Simulation summary

C54-TiSi2(001)/O (28.8 nm⁻²)/C54-TiSi2(001) junction, order: bottom to top, close-packed rows: parallel, axis convention: a < b < c by DFT-PBEsol (remark: the same calculation in r2SCAN missed its lab check; an idealized interface; a lower structure may exist) => work of separation along the weakest cleavage plane 0.92 J m⁻²
L12 Al3Sc(111)/L12 Al3Sc(111) interface with 8.1 × 10¹⁴ N atoms/cm², aligned leads with parallel close-packed rows, layers given bottom to top by DFT-PBEsol (remark: the same calculation in r2SCAN missed its lab check; an idealized interface; the parted faces rebuild; a lower structure may exist) => work of separation along the weakest cleavage plane 2.76 J m⁻²
(20-23) twin boundary of WC-structured MoP by RPBE (remark: not checked against measurements) => work of separation into two free surfaces 3.03 J m⁻²
(314) twin boundary in WSi2 with the C11b structure by DFT-r2SCAN (remark: not checked against measurements) => work of separation into two free surfaces 3.09 J m⁻²
the (11-26) twin boundary in WC-type TaN by DFT-r2SCAN (remark: not checked against measurements) => work of separation into two free surfaces 4.07 J m⁻²
Σ3 [1-10] (552)/(112) asymmetric tilt boundary in CsCl-type NiAl by RPBE (remark: not checked against measurements; a lower structure may exist; the cut leaves faces that lie above the crystal's plain ones) => work of separation into two free surfaces 3.04 J m⁻²
Σ9 (110) twist grain boundary in bcc Ta by DFT-PBEsol (remark: not checked against measurements; the cut leaves faces that lie above the crystal's plain ones) => work of separation into two free surfaces 4.91 J m⁻²
coincidence interface of RuAl(110) with Al-terminated α-Al2O3(0001), near-coincidence 8:5 cell, rotated through 0°, Al2O3 layer under 2.3% and 0.3% in-plane strain by DFT-PBEsol (remark: the same calculation in r2SCAN missed its lab check; an idealized interface; a lower structure may exist; the conductor's atoms have changed the termination; the work of separation splits a layer arbitrarily; the interface was relaxed in a higher electronic state; its electronic or magnetic state is unsure) => separation energy of the interface, with interfacial atoms staying on their original sides 2.62 J m⁻²
Σ41 (540)[001] symmetric tilt grain boundary in fcc Cu by RPBE (remark: not checked against measurements; a lower structure may exist; may depend on the cell's size) => work of separation into two free surfaces 2.29 J m⁻²
Σ5 (310)[001] symmetric tilt grain boundary in rock-salt ZrN by RPBE (remark: not checked against measurements) => work of separation into two free surfaces 1.49 J m⁻²
Σ3 (55-1)/(117)[1-10] asymmetric tilt grain boundary in fluorite CoSi2 by RPBE (remark: not checked against measurements; may include another fault beside the boundary; a lower structure may exist; may depend on the cell's size) => work of separation into two free surfaces 2.55 J m⁻²
Σ9 (7 7 10)/(-1 -1 14)[1-10] asymmetric tilt grain boundary in bcc Mo by DFT-PBEsol (remark: not checked against measurements) => work of separation into two free surfaces 4.72 J m⁻²
Σ3 (110) twist grain boundary in fluorite NiSi2 by RPBE (remark: not checked against measurements) => work of separation into two free surfaces 1.43 J m⁻²
Σ43 (335)[1-10] symmetric tilt grain boundary in diamond-cubic Si by DFT-PBEsol (remark: not checked against measurements; the cut leaves faces that lie above the crystal's plain ones; may depend on the cell's size) => work of separation into two free surfaces 2.70 J m⁻²
hcp Zr (11-26)[1-100] symmetric tilt grain boundary by DFT-PBEsol (remark: not checked against measurements; a lower structure may exist; the work of separation may be too high; may not be converged; may depend on the cell's size) => work of separation into two free surfaces 3.41 J m⁻²
W/W via interface, bcc (110) on both sides, with 12.3 N atoms/nm² at the interface, lower layer first, close-packed rows parallel by DFT-r2SCAN (remark: this method missed its lab check; an idealized interface) => work of separation along the weakest cleavage plane 3.27 J m⁻²
Σ9 (221)[1-10] symmetric tilt grain boundary in CsCl-type RhAl by RPBE (remark: not checked against measurements) => work of separation into two free surfaces 2.56 J m⁻²
junction of one Al-terminated and one Al2-terminated θ-CuAl2(110) electrode separated by a layer of N with an areal density of 3.3 atoms nm⁻², lower layer first, close-packed rows parallel by DFT-PBEsol (remark: the same calculation in r2SCAN missed its lab check; an idealized interface) => work of separation along the weakest cleavage plane 2.58 J m⁻²
Σ59 (553)[1-10] symmetric tilt grain boundary in rock-salt MgO by DFT-r2SCAN (remark: not checked against measurements) => work of separation into two free surfaces 2.99 J m⁻²
Σ17 (530)[001] STGB in CsCl-type IrAl by RPBE (remark: not checked against measurements) => work of separation into two free surfaces 2.60 J m⁻²
the Σ29 (730)[001] symmetric tilt grain boundary in fcc Rh by DFT-PBEsol (remark: not checked against measurements) => work of separation into two free surfaces 4.29 J m⁻²
the Σ27 (115)[1-10] symmetric tilt grain boundary in fcc Ir by DFT-r2SCAN (remark: not checked against measurements) => work of separation into two free surfaces 4.70 J m⁻²
twin boundary on (21-34) in hcp Re by DFT-PBEsol (remark: not checked against measurements) => work of separation into two free surfaces 6.13 J m⁻²
the hcp Ru(0001) / 7.1 Cl atoms per nm² / fcc Rh(111) junction, listed from the bottom up, strained by up to 0.3%, close-packed rows parallel by DFT-PBEsol (remark: the same calculation in r2SCAN missed its lab check; an idealized interface) => work of separation along the weakest cleavage plane 1.59 J m⁻²
(214) twin boundary in MoSi2 with the C11b structure by DFT-PBEsol (remark: not checked against measurements) => work of separation into two free surfaces 3.50 J m⁻²
Σ83 (119)[1-10] symmetric tilt grain boundary in rock-salt HfN by DFT-r2SCAN (remark: not checked against measurements; the cut leaves faces that lie above the crystal's plain ones; may depend on the cell's size) => work of separation into two free surfaces 2.46 J m⁻²
Σ9 (111)/(-1-15)[1-10] asymmetric tilt grain boundary in bcc Nb by DFT-r2SCAN (remark: not checked against measurements; may depend on the cell's size) => work of separation into two free surfaces 3.75 J m⁻²
hcp Ti (10-11)[1-210] symmetric tilt grain boundary by DFT-PBEsol (remark: not checked against measurements) => work of separation into two free surfaces 4.12 J m⁻²
Σ9 (114)[1-10] symmetric tilt grain boundary in diamond-cubic Ge by DFT-PBEsol (remark: not checked against measurements; a lower structure may exist; may depend on the cell's size; the boundary is a wide layer) => work of separation into two free surfaces 1.85 J m⁻²
the Σ27 (115)[1-10] symmetric tilt grain boundary in fcc Al by DFT-r2SCAN (remark: not checked against measurements) => work of separation into two free surfaces 1.70 J m⁻²
hcp Ru (33-64)[1-100] symmetric tilt grain boundary by RPBE (remark: not checked against measurements; a lower structure may exist; may depend on the cell's size) => work of separation into two free surfaces 4.27 J m⁻²
bcc Mo(110) / 7.2 Cl atoms per nm² / hcp Ru(0001) junction, listed bottom to top, common cell with 14:15 surface unit cells, peak strain 1.4%, successive crystals' close-packed directions rotated 11° by DFT-PBEsol (remark: the same calculation in r2SCAN missed its lab check; an idealized interface; a lower structure may exist) => work of separation along the weakest cleavage plane 2.33 J m⁻²